Computed values

## glassy InGaZnO4, O atom (bonded to 2 In and 2 Zn; 3.80 Å from the defect) at interstitial H (charge +1; as a hydroxyl; nearest metals Ga at 2.6 Å, In at 2.6 Å, Zn at 2.6 Å, Zn at 2.9 Å and Ga at 3.2 Å)
r²SCAN results
remark: such values missed their lab check; a learned potential made the glass; includes a lasting rearrangement of the glass
¹⁷O quadrupole coupling constant (C_Q): -2.99 MHz
EFG asymmetry parameter η: 0.33

## a-In–Ga–Zn–O with cation ratio In:Ga:Zn = 2:1:1, O atom (bonded to 2 In, 1 Ga and 1 Zn; 3.30 Å from the defect) at an O vacancy (charge 0; the missing O was bonded to 2 Ga and 1 Zn; nearest metals Zn at 1.5 Å, Ga at 1.6 Å, Ga at 2.3 Å, Ga at 2.5 Å and Ga at 3.4 Å)
HSE06 on r²SCAN geometries results
remark: such values missed their lab check; a learned potential made the glass
¹⁷O quadrupole coupling constant (C_Q): 2.54 MHz

## a-In–Ga–Zn–O with cation ratio In:Ga:Zn = 1:3:2, O atom (bonded to 2 Ga and 1 Zn; 2.61 Å from the defect) at an O vacancy (charge 0; the missing O was bonded to 2 In and 1 Ga; nearest metals Ga at 1.6 Å, In at 1.7 Å, In at 2.2 Å, Zn at 2.7 Å and Ga at 2.7 Å)
r²SCAN results
remark: such values missed their lab check; a learned potential made the glass
¹⁷O quadrupole coupling constant (C_Q): 4.39 MHz
EFG asymmetry parameter η: 0.45

## amorphous In-Zn mixed oxide with a molar In-to-Zn ratio of 1:1, O atom (bonded to 2 In and 2 Zn at 1.97 to 2.09 Å), defect-free, melt-quenched sample 2
HSE06 on r²SCAN geometries results
remark: such values missed their lab check; a learned potential made the glass
¹⁷O quadrupole coupling constant (C_Q): -1.31 MHz